With HSE06 on r2SCAN geometries, we obtain for an O atom (bonded to 1 In, 1 Ga and 2 Zn; 2.81 Å from the defect) at an O vacancy holding one H (charge +1; as H on metal; the missing O was bonded to 1 In, 1 Ga and 2 Zn; nearest metals Ga at 1.9 Å, Zn at 2.0 Å, In at 2.1 Å, Zn at 2.6 Å and Ga at 3.5 Å) in InGaZnO4 (amorphous, quench rate = 270 K/ps) (remark: such values missed their lab check; a learned potential made the glass) a quadrupole coupling C_Q of ¹⁷O of -3.42 MHz.